DFT results

HSE06 on r2SCAN geometries gives an O atom (bonded to 3 Ga; 2.20 Å from the defect) at interstitial H (charge -1; as a hydroxyl; nearest metals In at 2.7 Å, In at 2.7 Å, Ga at 2.9 Å, In at 3.0 Å and In at 3.0 Å) in amorphous indium gallium oxide with an atomic In:Ga ratio of 1:1 (remark: such values missed their lab check; a learned potential made the glass; metals trap two of the electrons, and in HSE06 such forms are almost never as stable as charge +1) a C_Q(¹⁷O) of 4.40 MHz.
optB88-vdW//rev-vdW-DF2 predicts that MoOCl2 on a tetragonal MoSi2(110) surface terminated by both Mo and Si atoms (remark: the same calculation in rev-vdW-DF2 missed its lab check) has an adsorption energy E_ads (negative = bound) of -4.56 eV and an energy of formation from Mo(s), HCl(g), H2O(g) and H2(g) of -3.79 eV.